Computed values

optB88-vdW predicts that BaCaZnP2 in Cmc21 has a hole eff. mass (directional harmonic avg.) of 0.311 mₑ.
LDA gives LiZrRhPb in F4̄3m, No. 216 (remark: doubtful) a hole eff. mass (directional harmonic avg.) of 0.938 mₑ.
PBEsol predicts that LaBi₂Sc₃O₉ in Cm, No. 8 has a hole eff. mass (directional harmonic avg.) of 1.181 mₑ.
PBEsol predicts that ordered Mg₀.₂₅Zn₀.₇₅Se₀.₂₅S₀.₂₅Te₀.₅ in C2, No. 5 (remark: doubtful) has a hole eff. mass (directional harmonic avg.) of 0.294 mₑ.
PBEsol gives KMgSbCl6 in P312 (remark: doubtful) a hole eff. mass (directional harmonic avg.) of 8.277 mₑ.
r²SCAN+D3(BJ) gives BiSb₃S₂Se₂Te₂ in Pm, No. 6 (remark: doubtful: the gap is so narrow that the bands may be inverted) a hole eff. mass (directional harmonic avg.) of 0.287 mₑ.
r2SCAN gives KGaSe₂ in C2/c, No. 15 a hole eff. mass (directional harmonic avg.) of 1.175 mₑ.
PBEsol predicts that GaAl₂B₂As₅ in R3m, No. 160 (remark: doubtful: the gap is so narrow that the bands may be inverted) has a hole eff. mass (directional harmonic avg.) of 0.203 mₑ.
HSE12 gives ordered Hf₀.₅Ti₁.₅Pd₂InSb in C2, No. 5 a hole eff. mass (directional harmonic avg.) of 0.698 mₑ.
MVS predicts that K₂SiF₂Br₂Cl₂ in Fmmm, No. 69 (remark: doubtful) has a hole eff. mass (directional harmonic avg.) of 1.426 mₑ.
r2SCAN gives InGa₃Al₂AsSb₅ in P1, No. 1 a hole eff. mass (directional harmonic avg.) of 0.106 mₑ and a ΔH_mix relative to Ga₄Al₂AsSb₅ (C2) and In₄Al₂AsSb₅ (C2) of 9.571 meV atom⁻¹.
HSE06 predicts that K₂AuBr₅ in C2/m, No. 12 (remark: doubtful) has a hole eff. mass (directional harmonic avg.) of 0.453 mₑ.
LDA gives La₂OSe₂ in Cmc2₁, No. 36 (remark: doubtful) a hole eff. mass (directional harmonic avg.) of 0.877 mₑ.
optB88-vdW gives ordered Sn₀.₈Ge₀.₂S₀.₂Se₁.₈ in Cm, No. 8 a hole eff. mass (directional harmonic avg.) of 0.407 mₑ.
r2SCAN gives ordered ZnSn₀.₅Ge₀.₅O₃ in R3, No. 146 a hole eff. mass (directional harmonic avg.) of 2.823 mₑ and a ΔH_mix relative to ZnSnO₃ (R3c) and ZnGeO₃ (R3c) of 3.800 meV atom⁻¹.
r²SCAN+D3(BJ) predicts that aluminum thiophosphate in C2/m, No. 12 has a hole eff. mass (directional harmonic avg.) of 1.189 mₑ.
r2SCAN gives YSc2Al2N5 in C2/m a hole eff. mass (directional harmonic avg.) of 0.478 mₑ.
HSE06+D3 gives BiSb₅Se₄S₂Te₃ in P1, No. 1 (remark: doubtful) a hole eff. mass (directional harmonic avg.) of 0.440 mₑ.
PBEsol gives SrCoO₆At in P312, No. 149 (remark: doubtful) a hole eff. mass (directional harmonic avg.) of 2.566 mₑ.
rev-vdW-DF2 predicts that Ti₃Br₅Cl in Cm, No. 8 (remark: doubtful: it relaxed to a cell whose proportions differ from the given one's by over 8%) has a hole eff. mass (directional harmonic avg.) of 0.928 mₑ and a ΔH_mix relative to TiCl₂ (R3m) and TiBr₂ (R3m) of 4.196 meV atom⁻¹.
r2SCAN gives Cs3Rb2CuBiSb in R3m (remark: doubtful) a hole eff. mass (directional harmonic avg.) of 1.164 mₑ.
TASK gives ordered Mg₀.₂Zn₀.₈O in Immm, No. 71 (remark: doubtful) a hole eff. mass (directional harmonic avg.) of 1.055 mₑ.
optB88-vdW gives a sheet of PtTeSe4 in P-1 (2 layers) (remark: doubtful) a hole eff. mass (directional harmonic avg.) of 0.621 mₑ.
r²SCAN+D3(BJ) gives VTe₂H in R3m, No. 160 (remark: doubtful) a hole eff. mass (directional harmonic avg.) of 0.465 mₑ.
PBEsol predicts that Na₂ThAg₂Se₄ in C2/m, No. 12 has a hole eff. mass (directional harmonic avg.) of 0.452 mₑ, a polycrystalline shear modulus in the Voigt-Reuss-Hill approximation of 13.28 GPa, a Young's modulus E in the Hill approximation of 35.25 GPa, a Poisson's ratio from the Hill-averaged bulk and shear moduli of 0.327 and a longitudinal sound speed in the polycrystalline material of 2.897 km/s.
LDA gives BaCaAl4Se4Te4 in C222 a hole eff. mass (directional harmonic avg.) of 0.570 mₑ.
MS-B86bl gives MoPt2SeS4Te in P1 (remark: doubtful) a hole eff. mass (directional harmonic avg.) of 0.893 mₑ.
LDA predicts that Ga3Al2As4Sb in Cm has a hole eff. mass (directional harmonic avg.) of 0.102 mₑ.
PBEsol predicts that MgMnBi₂S₄Br₂ in C2/m, No. 12 (remark: not the ground state) has a hole eff. mass (directional harmonic avg.) of 0.720 mₑ, a polycrystalline shear modulus in the Voigt-Reuss-Hill approximation of 25.77 GPa, a Young's modulus E in the Hill approximation of 65.05 GPa, a highest spin moment of any atom of 4.233 Bohr magnetons, a Poisson's ratio from the Hill-averaged bulk and shear moduli of 0.262 and a longitudinal sound speed in the polycrystalline material of 3.736 km/s.
vdW-DF3-opt2 predicts that ordered Cd₀.₅Zn₀.₅SiAs₂ in I4̄, No. 82 has a hole eff. mass (directional harmonic avg.) of 0.116 mₑ.
MGGAC gives Al₅As₄Bi in I4̄, No. 82 a hole eff. mass (directional harmonic avg.) of 0.343 mₑ.
PBEsol predicts that Lu₃TeSe₂H₃ in R32, No. 155 has a hole eff. mass (directional harmonic avg.) of 0.151 mₑ, a polycrystalline shear modulus in the Voigt-Reuss-Hill approximation of 68.61 GPa, a Young's modulus E in the Hill approximation of 163.6 GPa, a frequency of the highest optical mode at Γ in the computed cell of 1126 cm^-1, a ΔH_mix relative to LuTeH (P6̄m2) and LuSeH (P6̄m2) of 25.43 meV atom⁻¹ and a Poisson's ratio from the Hill-averaged bulk and shear moduli of 0.192.